Relaxed structures from a DFT study of interstitial O at the coincidence interface of Si-terminated NiSi2(111) with N-terminated TiN(111)

They can include metastable forms and reference structures, such as a clean host or a free molecule. Learned potentials proposed many of the starting structures, and made any amorphous part.

A periodic cell (N48Ni36OSi72Ti36), relaxed in r2SCAN with the first 45 atoms held:
193
Lattice="9.52 3.2978 0 -7.616 6.5957 0 -0.0159 -0.3525 24.9285" pbc="T T T"
Ti 0.306 1.656 19.233
Ti 2.287 3.661 19.218
Ti -0.454 4.377 19.205
Ti -3.348 4.911 19.335
Ti -6.318 5.461 19.349
Ti 3.211 0.944 19.36
Ti -2.504 2.222 19.355
Ti 8.033 2.756 19.421
Ti 5.094 3.204 19.421
Ti 4.212 5.913 19.357
Ti 1.45 6.527 19.365
Ti -1.447 7.036 19.392
N 1.895 2.041 20.399
N -0.888 2.814 20.391
N 1.159 4.834 20.39
N 4.813 1.485 20.456
N 6.697 3.858 20.46
N -1.688 5.34 20.525
N 0.177 7.631 20.457
N 0.099 0.089 20.561
N -3.789 3.319 20.61
N 3.753 4.257 20.557
N -4.71 5.871 20.609
N 3.059 7.093 20.62
Si -4.98 4.329 21.495
Si 1.004 1.163 21.707
Si -1.187 4.036 21.697
Si 2.369 4.491 21.696
Si 6.536 4.207 22.139
Si 0.58 7.601 22.135
Si -3.011 7.752 22.138
Ni -3.132 3.182 22.677
Ni -4.908 6.486 22.681
Ni 2.627 6.594 22.68
Ni 0.74 3.223 22.897
Ni 8.427 3.162 22.915
Ni 4.562 3.312 22.918
Ni -1.251 6.493 22.939
Si -1.142 2.089 23.432
Si 2.664 2.154 23.442
Si 0.696 5.419 23.445
Si 6.453 2.124 23.494
Si -3.08 5.336 23.52
Si 4.481 5.473 23.521
Si 2.723 8.744 23.526
Si -3.079 3.581 0.05
Si -4.918 6.86 0.05
Si 2.671 6.93 0.054
Si 0.767 3.591 0.172
Si 4.544 3.643 0.189
Si 8.435 3.603 0.186
Si -1.163 6.847 0.204
Ni 2.682 2.445 0.891
Ni -1.178 2.512 0.894
Ni 6.478 2.505 0.887
Ni 0.795 5.817 0.896
Ni 4.551 5.842 0.941
Ni 2.712 9.099 0.946
Ni -3.063 5.755 0.953
Si 0.755 1.413 1.65
Si 2.669 4.676 1.629
Si 0.781 8.006 1.645
Si -4.949 4.706 1.719
Si -1.127 4.699 1.655
Si 6.458 4.712 1.653
Si -3.037 7.976 1.663
Si -1.149 2.52 3.219
Si 2.684 2.489 3.215
Si 6.486 2.521 3.222
Si 0.779 5.803 3.215
Si 4.578 5.841 3.239
Si 2.681 9.117 3.244
Si -3.052 5.803 3.254
Ni 2.69 4.681 3.925
Ni 0.751 1.432 3.966
Ni -4.952 4.737 4.041
Ni -1.124 4.714 3.975
Ni 6.474 4.726 3.968
Ni -3.019 8.009 3.987
Ni 0.771 8.003 3.952
Si 8.373 3.624 4.725
Si 2.668 6.881 4.724
Si -3.029 3.618 4.76
Si 0.774 3.618 4.752
Si 4.604 3.625 4.766
Si -1.123 6.893 4.763
Si -4.966 6.959 4.775
Si 2.707 4.699 6.264
Si -4.976 4.781 6.341
Si -3.027 8.049 6.323
Si 0.756 7.989 6.282
Si 0.667 1.501 6.401
Si -1.133 4.663 6.382
Si 6.538 4.792 6.379
Ni 4.617 3.641 7.05
Ni 8.343 3.56 6.965
Ni -3.109 3.697 7.013
Ni 0.825 3.686 7.004
Ni -1.13 6.908 7.045
Ni 2.664 6.864 6.985
Ni -4.966 7.03 7.056
Si 2.662 9.099 7.682
Si -3.074 5.899 7.803
Si 6.471 2.517 7.874
Si 2.697 2.628 7.918
Si 0.751 5.823 7.898
Si 4.573 5.814 7.863
Ni -1.125 2.528 8.299
Si 8.326 3.646 9.282
Si -3.011 3.746 9.278
Si 0.708 3.681 9.323
Si 2.633 6.786 9.351
Si -1.184 6.942 9.403
Si 4.654 3.661 9.509
Si -5.056 7.189 9.486
Ni -6.837 5.785 9.819
Ni -3.117 6.015 10.042
Ni 6.516 2.47 10.142
Ni 4.665 5.849 10.141
Ni 0.471 1.61 10.181
Ni 2.705 2.811 10.212
Ni 0.571 5.784 10.186
Si -4.9 4.797 10.537
Si -1.414 2.684 10.731
Si 4.588 1.557 11.203
Si -1.436 5.059 11.324
Si 6.557 4.28 11.432
Si 0.285 7.727 11.427
O 1.799 8.382 11.358
Si 2.304 3.787 12.224
Si 0.427 1.591 12.323
Si -6.319 5.378 12.322
Si 4.298 6.018 12.295
N 4.76 1.568 13.004
N 6.702 3.829 13.141
N 3.773 4.443 13.088
N -1.769 5.329 13.052
N 0.263 0.019 13.189
N 1.908 2.225 13.15
N -0.762 2.546 13.245
N 1.153 4.787 13.186
N 3.084 7.095 13.178
N 0.099 7.62 13.158
N -3.838 3.164 13.268
N -4.826 5.933 13.278
Ti -3.12 6.482 14.111
Ti 6.39 2.084 14.231
Ti -2.159 3.698 14.209
Ti -0.206 5.927 14.194
Ti -1.262 0.973 14.368
Ti 3.622 2.635 14.352
Ti 5.468 4.815 14.417
Ti 1.613 8.174 14.437
Ti 1.736 0.513 14.529
Ti 0.689 3.259 14.461
Ti -4.942 4.347 14.52
Ti 2.591 5.47 14.469
N -0.576 4.34 15.548
N -1.5 7.052 15.489
N 3.333 1.01 15.59
N 0.382 1.568 15.64
N -2.475 2.106 15.588
N 7.981 2.662 15.596
N 5.158 3.18 15.59
N 2.327 3.769 15.616
N -3.35 4.868 15.564
N 1.324 6.548 15.601
N -6.277 5.437 15.666
N 4.2 5.96 15.667
Ti 4.844 1.553 16.833
Ti 2.012 2.122 16.846
Ti -0.883 2.668 16.818
Ti 1.038 4.909 16.816
Ti -1.825 5.425 16.757
Ti 0.108 7.635 16.843
Ti 0.084 -0.074 16.876
Ti -3.736 3.203 16.859
Ti 6.724 3.749 16.855
Ti 3.902 4.321 16.866
Ti -4.631 5.967 16.857
Ti 2.947 7.096 16.891
N 0.712 3.233 17.993
N -2.141 3.807 18.041
N 1.662 0.467 18.068
N -1.248 1.037 18.082
N 6.432 2.12 18.142
N 3.609 2.617 18.085
N -4.982 4.328 18.11
N 5.47 4.851 18.116
N 2.643 5.42 18.067
N -0.205 6.018 18.062
N -3.05 6.519 18.096
N 1.656 8.193 18.119

A periodic cell (N48Ni36OSi72Ti36), relaxed in r2SCAN with the first 45 atoms held:
193
Lattice="9.52 3.2978 0 -7.616 6.5957 0 -0.0159 -0.3525 24.9285" pbc="T T T"
Ti 0.306 1.656 19.233
Ti 2.287 3.661 19.218
Ti -0.454 4.377 19.205
Ti -3.348 4.911 19.335
Ti -6.318 5.461 19.349
Ti 3.211 0.944 19.36
Ti -2.504 2.222 19.355
Ti 8.033 2.756 19.421
Ti 5.094 3.204 19.421
Ti 4.212 5.913 19.357
Ti 1.45 6.527 19.365
Ti -1.447 7.036 19.392
N 1.895 2.041 20.399
N -0.888 2.814 20.391
N 1.159 4.834 20.39
N 4.813 1.485 20.456
N 6.697 3.858 20.46
N -1.688 5.34 20.525
N 0.177 7.631 20.457
N 0.099 0.089 20.561
N -3.789 3.319 20.61
N 3.753 4.257 20.557
N -4.71 5.871 20.609
N 3.059 7.093 20.62
Si -4.98 4.329 21.495
Si 1.004 1.163 21.707
Si -1.187 4.036 21.697
Si 2.369 4.491 21.696
Si 6.536 4.207 22.139
Si 0.58 7.601 22.135
Si -3.011 7.752 22.138
Ni -3.132 3.182 22.677
Ni -4.908 6.486 22.681
Ni 2.627 6.594 22.68
Ni 0.74 3.223 22.897
Ni 8.427 3.162 22.915
Ni 4.562 3.312 22.918
Ni -1.251 6.493 22.939
Si -1.142 2.089 23.432
Si 2.664 2.154 23.442
Si 0.696 5.419 23.445
Si 6.453 2.124 23.494
Si -3.08 5.336 23.52
Si 4.481 5.473 23.521
Si 2.723 8.744 23.526
Si -3.092 3.559 0.058
Si -4.931 6.842 0.062
Si 2.661 6.91 0.062
Si 0.752 3.569 0.181
Si 4.532 3.616 0.2
Si 8.419 3.576 0.196
Si -1.181 6.819 0.213
Ni 2.665 2.425 0.914
Ni -1.194 2.484 0.909
Ni 6.464 2.469 0.912
Ni 0.782 5.797 0.911
Ni -3.086 5.724 0.971
Ni 4.537 5.812 0.959
Ni 2.694 9.073 0.963
Si 0.737 1.384 1.675
Si -1.141 4.671 1.669
Si 2.652 4.654 1.66
Si 6.443 4.677 1.677
Si -3.057 7.943 1.689
Si 0.769 7.976 1.688
Si -4.974 4.673 1.751
Si -1.176 2.47 3.243
Si 2.651 2.452 3.249
Si 0.756 5.766 3.24
Si 6.461 2.46 3.261
Si -3.089 5.75 3.282
Si 4.554 5.792 3.267
Si 2.651 9.072 3.272
Ni 0.72 1.387 4.003
Ni -1.146 4.669 3.991
Ni 2.66 4.653 3.974
Ni 6.452 4.663 4.003
Ni -3.065 7.951 4.022
Ni 0.754 7.952 4.025
Ni -4.995 4.679 4.089
Si -3.056 3.564 4.772
Si 0.747 3.57 4.788
Si 4.569 3.571 4.795
Si 8.352 3.574 4.795
Si -1.159 6.842 4.799
Si 2.641 6.835 4.829
Si -5.014 6.899 4.834
Si 2.667 4.653 6.323
Si -1.159 4.603 6.401
Si -5.034 4.701 6.407
Si 6.512 4.705 6.416
Si 0.734 7.907 6.378
Si -3.096 7.972 6.361
Si 0.619 1.435 6.455
Ni -3.128 3.623 7.011
Ni 0.798 3.627 7.048
Ni 8.322 3.477 7.054
Ni 4.559 3.561 7.075
Ni -1.19 6.842 7.085
Ni -5.041 6.933 7.132
Ni 2.642 6.797 7.153
Si -3.12 5.823 7.822
Si 6.416 2.452 7.894
Si 4.574 5.729 7.907
Si 2.602 9.04 7.899
Si 2.643 2.539 7.976
Si 0.689 5.767 7.958
Ni -1.139 2.443 8.317
Si -2.953 3.711 9.255
Si 8.272 3.506 9.404
Si 0.636 3.594 9.376
Si 4.509 3.572 9.524
Si -1.297 6.921 9.486
Si -5.182 7.034 9.536
Si 2.588 6.68 9.573
Ni 6.391 2.468 10.14
Ni -3.216 5.928 10.069
Ni 0.405 1.489 10.213
Ni 4.897 5.722 10.154
Ni 0.396 5.753 10.209
Ni 2.485 8.84 10.186
Ni 2.604 2.643 10.285
Si -4.938 4.631 10.508
Si -1.457 2.618 10.759
O 2.294 5.695 10.957
Si 4.538 1.5 11.214
Si 0.415 7.891 11.239
Si -1.501 5.012 11.339
Si 6.471 4.268 11.431
Si 2.328 4.269 11.896
Si 0.475 1.609 12.344
Si -6.213 5.461 12.344
Si 4.38 6.126 12.299
N 4.766 1.565 12.994
N 3.781 4.547 12.999
N 0.192 7.681 13.012
N 6.693 3.848 13.133
N -1.775 5.344 13.054
N 0.234 -0.014 13.152
N -0.748 2.556 13.232
N 1.163 4.792 13.158
N 3.103 7.169 13.156
N 1.899 2.112 13.251
N -3.797 3.213 13.307
N -4.791 5.962 13.27
Ti -0.181 5.985 14.123
Ti -3.095 6.499 14.139
Ti 6.407 2.095 14.182
Ti -2.119 3.72 14.233
Ti 3.573 2.646 14.256
Ti -1.258 0.99 14.362
Ti 0.732 3.281 14.405
Ti 5.478 4.83 14.403
Ti 2.609 5.484 14.442
Ti 1.62 8.192 14.383
Ti 1.724 0.52 14.539
Ti -4.934 4.367 14.543
N 5.149 3.189 15.547
N -0.552 4.355 15.526
N -1.485 7.067 15.457
N 3.327 1.03 15.571
N 0.378 1.574 15.642
N -2.472 2.114 15.583
N 7.984 2.667 15.572
N 2.335 3.783 15.586
N -3.343 4.886 15.579
N 1.331 6.56 15.571
N -6.279 5.436 15.672
N 4.204 5.971 15.658
Ti 4.851 1.567 16.808
Ti 2.013 2.139 16.834
Ti -0.88 2.667 16.813
Ti 6.727 3.758 16.846
Ti 1.035 4.912 16.793
Ti -1.814 5.444 16.752
Ti 0.103 7.638 16.82
Ti 0.083 -0.084 16.875
Ti -3.733 3.209 16.857
Ti 3.903 4.332 16.851
Ti -4.631 5.978 16.867
Ti 2.943 7.101 16.884
N 0.714 3.24 17.987
N -2.135 3.813 18.036
N 1.66 0.474 18.063
N -1.246 1.042 18.076
N 6.434 2.122 18.132
N 3.611 2.624 18.075
N -4.984 4.332 18.108
N 5.47 4.853 18.11
N 2.644 5.419 18.06
N -0.201 6.022 18.054
N -3.047 6.527 18.09
N 1.653 8.192 18.115

A periodic cell (N48Ni36OSi72Ti36), relaxed in r2SCAN with the first 45 atoms held:
193
Lattice="9.52 3.2978 0 -7.616 6.5957 0 -0.0159 -0.3525 24.9285" pbc="T T T"
Ti 0.306 1.656 19.233
Ti 2.287 3.661 19.218
Ti -0.454 4.377 19.205
Ti -3.348 4.911 19.335
Ti -6.318 5.461 19.349
Ti 3.211 0.944 19.36
Ti -2.504 2.222 19.355
Ti 8.033 2.756 19.421
Ti 5.094 3.204 19.421
Ti 4.212 5.913 19.357
Ti 1.45 6.527 19.365
Ti -1.447 7.036 19.392
N 1.895 2.041 20.399
N -0.888 2.814 20.391
N 1.159 4.834 20.39
N 4.813 1.485 20.456
N 6.697 3.858 20.46
N -1.688 5.34 20.525
N 0.177 7.631 20.457
N 0.099 0.089 20.561
N -3.789 3.319 20.61
N 3.753 4.257 20.557
N -4.71 5.871 20.609
N 3.059 7.093 20.62
Si -4.98 4.329 21.495
Si 1.004 1.163 21.707
Si -1.187 4.036 21.697
Si 2.369 4.491 21.696
Si 6.536 4.207 22.139
Si 0.58 7.601 22.135
Si -3.011 7.752 22.138
Ni -3.132 3.182 22.677
Ni -4.908 6.486 22.681
Ni 2.627 6.594 22.68
Ni 0.74 3.223 22.897
Ni 8.427 3.162 22.915
Ni 4.562 3.312 22.918
Ni -1.251 6.493 22.939
Si -1.142 2.089 23.432
Si 2.664 2.154 23.442
Si 0.696 5.419 23.445
Si 6.453 2.124 23.494
Si -3.08 5.336 23.52
Si 4.481 5.473 23.521
Si 2.723 8.744 23.526
Si -3.095 3.562 0.054
Si -4.931 6.847 0.055
Si 2.66 6.914 0.056
Si 0.749 3.57 0.175
Si 4.526 3.622 0.193
Si 8.412 3.58 0.188
Si -1.181 6.824 0.207
Ni 2.661 2.429 0.904
Ni -1.198 2.485 0.893
Ni 6.455 2.475 0.895
Ni 0.783 5.798 0.896
Ni 2.692 9.082 0.944
Ni -3.084 5.73 0.958
Ni 4.533 5.816 0.954
Si -1.142 4.672 1.648
Si 0.733 1.39 1.662
Si -4.976 4.683 1.726
Si 2.648 4.656 1.651
Si 6.44 4.68 1.664
Si -3.063 7.949 1.675
Si 0.764 7.983 1.654
Si -1.18 2.477 3.22
Si 2.645 2.462 3.234
Si 6.449 2.473 3.235
Si 0.752 5.772 3.217
Si 2.644 9.087 3.245
Si -3.093 5.763 3.261
Si 4.547 5.798 3.255
Ni 0.713 1.399 3.985
Ni -5.001 4.698 4.049
Ni -1.15 4.674 3.958
Ni 2.652 4.657 3.964
Ni 6.452 4.67 3.985
Ni -3.073 7.961 4.003
Ni 0.742 7.967 3.965
Si -3.065 3.576 4.728
Si -1.159 6.851 4.75
Si 0.733 3.578 4.778
Si 4.568 3.582 4.774
Si 8.35 3.576 4.772
Si -5.024 6.911 4.812
Si 2.629 6.855 4.776
Si 2.653 4.664 6.307
Si 0.726 7.93 6.301
Si -3.1 7.989 6.336
Si 0.619 1.445 6.43
Si -1.17 4.616 6.354
Si -5.048 4.728 6.352
Si 6.512 4.715 6.396
Ni 8.329 3.477 7.033
Ni -3.149 3.64 6.953
Ni 0.769 3.64 7.044
Ni -1.176 6.848 7.019
Ni 4.564 3.582 7.053
Ni 2.618 6.835 7.073
Ni -5.05 6.951 7.109
Si -3.117 5.843 7.783
Si 4.528 5.756 7.846
Si 6.413 2.455 7.856
Si 2.64 2.57 7.944
Si 0.704 5.776 7.928
Si 2.612 9.022 7.888
Ni -1.184 2.474 8.309
Si -3.104 3.662 9.163
Si 8.32 3.427 9.344
Si 0.648 3.623 9.375
Si -1.225 6.9 9.354
Si 4.571 3.594 9.5
Si 2.525 6.732 9.5
Si -5.175 7.088 9.51
Ni -3.183 6.007 10.024
Ni 6.431 2.389 10.115
Ni 4.604 5.789 10.116
Ni 0.41 1.52 10.192
Ni 2.65 2.705 10.236
Ni 0.51 5.741 10.213
Ni 2.541 8.908 10.18
Si -4.902 4.706 10.5
Si -1.595 2.357 10.582
Si 4.535 1.513 11.228
Si 0.484 7.796 11.263
Si 6.413 4.133 11.443
Si -1.468 5.327 11.371
O -1.784 3.692 11.578
Si 2.291 3.767 12.222
Si 0.434 1.551 12.314
Si -6.195 5.439 12.347
Si 4.266 6.008 12.267
N 4.759 1.578 13.019
N 0.202 7.686 13.043
N 3.763 4.443 13.069
N -1.76 5.531 13.097
N 3.077 7.128 13.116
N 0.258 -0.03 13.152
N 1.911 2.21 13.158
N 6.685 3.825 13.156
N 1.153 4.782 13.181
N 5.639 6.457 13.25
N -0.685 2.463 13.309
N -4.786 5.957 13.28
Ti -2.102 3.701 13.7
Ti 6.42 2.078 14.183
Ti -0.157 5.983 14.227
Ti -3.105 6.53 14.214
Ti -1.266 0.96 14.42
Ti 3.62 2.642 14.357
Ti 5.476 4.815 14.441
Ti 1.625 8.172 14.39
Ti 1.735 0.522 14.531
Ti 0.711 3.28 14.484
Ti -4.931 4.355 14.535
Ti 2.601 5.473 14.454
N -0.59 4.343 15.512
N -1.481 7.071 15.501
N 3.323 1.02 15.606
N -2.466 2.131 15.556
N 7.989 2.655 15.594
N 5.173 3.182 15.588
N 2.335 3.781 15.618
N -3.342 4.866 15.554
N 1.343 6.557 15.597
N 0.386 1.567 15.652
N -6.264 5.444 15.661
N 4.209 5.968 15.659
Ti -1.824 5.416 16.742
Ti 4.856 1.561 16.828
Ti 2.015 2.122 16.847
Ti -0.899 2.68 16.799
Ti -3.713 3.212 16.839
Ti 1.053 4.921 16.817
Ti 0.105 7.639 16.834
Ti 0.096 -0.079 16.876
Ti 6.724 3.741 16.874
Ti 3.902 4.34 16.862
Ti -4.642 5.984 16.872
Ti 2.952 7.095 16.875
N 0.711 3.24 17.989
N -2.136 3.812 18.042
N 1.659 0.472 18.075
N -1.245 1.04 18.076
N 6.435 2.117 18.148
N 3.612 2.624 18.084
N -4.982 4.332 18.105
N 5.473 4.855 18.111
N 2.648 5.425 18.073
N -0.201 6.017 18.058
N -3.049 6.521 18.092
N 1.658 8.191 18.116

A periodic cell (N48Ni36OSi72Ti36), relaxed in r2SCAN with the first 45 atoms held:
193
Lattice="9.52 3.2978 0 -7.616 6.5957 0 -0.0159 -0.3525 24.9285" pbc="T T T"
Ti 0.306 1.656 19.233
Ti 2.287 3.661 19.218
Ti -0.454 4.377 19.205
Ti -3.348 4.911 19.335
Ti -6.318 5.461 19.349
Ti 3.211 0.944 19.36
Ti -2.504 2.222 19.355
Ti 8.033 2.756 19.421
Ti 5.094 3.204 19.421
Ti 4.212 5.913 19.357
Ti 1.45 6.527 19.365
Ti -1.447 7.036 19.392
N 1.895 2.041 20.399
N -0.888 2.814 20.391
N 1.159 4.834 20.39
N 4.813 1.485 20.456
N 6.697 3.858 20.46
N -1.688 5.34 20.525
N 0.177 7.631 20.457
N 0.099 0.089 20.561
N -3.789 3.319 20.61
N 3.753 4.257 20.557
N -4.71 5.871 20.609
N 3.059 7.093 20.62
Si -4.98 4.329 21.495
Si 1.004 1.163 21.707
Si -1.187 4.036 21.697
Si 2.369 4.491 21.696
Si 6.536 4.207 22.139
Si 0.58 7.601 22.135
Si -3.011 7.752 22.138
Ni -3.132 3.182 22.677
Ni -4.908 6.486 22.681
Ni 2.627 6.594 22.68
Ni 0.74 3.223 22.897
Ni 8.427 3.162 22.915
Ni 4.562 3.312 22.918
Ni -1.251 6.493 22.939
Si -1.142 2.089 23.432
Si 2.664 2.154 23.442
Si 0.696 5.419 23.445
Si 6.453 2.124 23.494
Si -3.08 5.336 23.52
Si 4.481 5.473 23.521
Si 2.723 8.744 23.526
Si -3.085 3.567 0.053
Si -4.923 6.85 0.056
Si 2.669 6.916 0.058
Si 0.761 3.572 0.176
Si 4.538 3.631 0.195
Si 8.427 3.581 0.191
Si -1.174 6.83 0.209
Ni 2.676 2.434 0.904
Ni -1.185 2.489 0.894
Ni 6.465 2.485 0.903
Ni 0.79 5.798 0.893
Ni -3.076 5.735 0.964
Ni 4.549 5.827 0.959
Ni 2.708 9.081 0.954
Si 2.663 4.663 1.645
Si 0.748 1.394 1.662
Si -1.134 4.676 1.651
Si 6.454 4.692 1.676
Si -3.051 7.953 1.682
Si 0.775 7.984 1.652
Si -4.959 4.687 1.75
Si -1.159 2.486 3.224
Si 2.67 2.468 3.234
Si 6.47 2.485 3.245
Si 0.77 5.772 3.216
Si -3.075 5.767 3.272
Si 4.577 5.813 3.265
Si 2.673 9.084 3.258
Ni 0.74 1.404 3.981
Ni -1.135 4.678 3.962
Ni 2.682 4.669 3.951
Ni 6.479 4.691 4.009
Ni -3.05 7.968 4.013
Ni 0.76 7.964 3.957
Ni -4.969 4.702 4.093
Si -3.034 3.588 4.785
Si 0.762 3.59 4.756
Si 4.592 3.591 4.773
Si 8.378 3.575 4.755
Si -4.999 6.921 4.833
Si -1.139 6.853 4.764
Si 2.648 6.861 4.787
Si 2.7 4.679 6.295
Si 0.739 7.918 6.297
Si 0.629 1.456 6.423
Si -1.142 4.611 6.363
Si -5.008 4.733 6.412
Si 6.567 4.749 6.427
Si -3.077 7.996 6.354
Ni 8.357 3.454 7.001
Ni 4.61 3.604 7.046
Ni -3.104 3.664 7.042
Ni 0.819 3.661 7.005
Ni -1.163 6.838 7.037
Ni 2.626 6.837 7.083
Ni -5.032 6.968 7.128
Si 6.449 2.462 7.848
Si 2.671 2.604 7.927
Si -3.095 5.84 7.861
Si 0.722 5.78 7.937
Si 4.542 5.778 7.853
Si 2.613 9.027 7.893
Ni -1.155 2.433 8.196
Si -2.944 3.579 9.325
Si 0.608 3.622 9.315
Si 8.285 3.602 9.322
Si -1.206 6.945 9.375
Si 4.579 3.651 9.463
Si 2.537 6.745 9.525
Si -5.281 7.153 9.486
Ni 6.447 2.458 10.11
Ni 4.657 5.843 10.12
Ni -3.242 6.239 10.064
Ni 0.363 1.593 10.216
Ni 2.659 2.762 10.225
Ni 0.506 5.749 10.218
Ni 2.5 8.942 10.179
Si -4.889 4.783 10.435
O -2.005 3.82 10.903
Si 0.502 7.832 11.248
Si 4.559 1.621 11.261
Si -1.373 2.337 11.363
Si -1.543 5.418 11.369
Si 6.379 4.183 11.454
Si 2.325 3.787 12.209
Si 0.608 1.49 12.314
Si -6.177 5.415 12.33
Si 4.32 6.017 12.278
N 4.773 1.593 13.035
N -0.787 2.525 13.046
N 0.2 7.676 13.026
N 3.783 4.448 13.073
N 1.163 4.781 13.149
N -1.779 5.393 13.085
N 3.093 7.12 13.101
N 0.283 -0.036 13.155
N 1.948 2.216 13.171
N 6.665 3.803 13.169
N -3.832 3.168 13.272
N -4.784 5.955 13.278
Ti 6.442 2.081 14.207
Ti -0.168 5.975 14.169
Ti -3.098 6.515 14.175
Ti -2.183 3.76 14.265
Ti -1.262 0.968 14.364
Ti 3.638 2.64 14.37
Ti 0.678 3.284 14.419
Ti 5.479 4.817 14.422
Ti 1.63 8.17 14.38
Ti -4.932 4.341 14.514
Ti 2.597 5.467 14.456
Ti 1.737 0.502 14.564
N -0.57 4.353 15.527
N -1.483 7.061 15.487
N 3.332 1.019 15.604
N 0.368 1.583 15.599
N -2.467 2.111 15.578
N 7.992 2.665 15.574
N 5.166 3.182 15.595
N 2.312 3.774 15.592
N -3.356 4.879 15.58
N 1.334 6.557 15.58
N -6.27 5.437 15.663
N 4.2 5.963 15.66
Ti 4.847 1.556 16.841
Ti 2.001 2.129 16.832
Ti -0.879 2.663 16.803
Ti 1.029 4.911 16.795
Ti -1.808 5.425 16.751
Ti 0.11 7.643 16.823
Ti 0.077 -0.068 16.86
Ti -3.736 3.201 16.855
Ti 6.718 3.759 16.855
Ti 3.891 4.334 16.866
Ti -4.62 5.964 16.858
Ti 2.941 7.107 16.88
N 0.709 3.238 17.988
N -2.137 3.806 18.037
N 1.663 0.467 18.061
N -1.246 1.042 18.077
N 6.436 2.122 18.139
N 3.606 2.62 18.08
N -4.983 4.328 18.108
N 5.465 4.851 18.115
N 2.636 5.425 18.061
N -0.202 6.024 18.058
N -3.045 6.52 18.097
N 1.654 8.198 18.115
